[r2SCAN+rVV10] freestanding polar orthorhombic (Pmn2_1) HfO2 (101) slab with 8 cation layers, indexing cell: 3.4 × 5.1 × 3.8 Å, surfaces: bare, face naming: by as-cut polarization (remark: not checked against measurements; the film left that phase as it relaxed, and what it became depends on the search): slab energy in excess of the bulk crystal divided by the total area of both surfaces = 2.016 J m-2, relative energy with the bulk monoclinic (P21/c) phase set to zero = 521.1 meV per cation, ΔE_vac (P+ surface minus P− surface) = 0.09 eV